Calculated properties

1. Σ11(113) grain boundary in Cu with substitutional S at the loose site in a 2-fold supercell: PET-MAD (a learned potential) segregation energy normalized by the number of defects -0.118 eV, grain boundary formation energy 0.258 J/m^2, excess volume per unit grain boundary area 0.835 Å
2. Σ11(113) grain boundary in Cu with substitutional C at the loose site in a 2-fold supercell: PET-MAD (a learned potential) segregation energy normalized by the number of defects 0.328 eV, grain boundary formation energy 0.595 J/m^2, excess volume per unit grain boundary area 0.670 Å